Computed values

compound  case  functional  C 1s core-electron binding energy (CEBE) relative to vacuum after calibration to a single measured line [eV]  C 1s chemical shift referenced to the carbon atom bonded to 4 H in the free CH4 molecule [eV]
gaseous 1,3-cyclohexadiene (chd)  C atom (bonded to 2 H and 2 C; one of 2 alike), isolated molecule  PBEsol ΔSCF on r2SCAN+rVV10 geometries  290.76  -0.08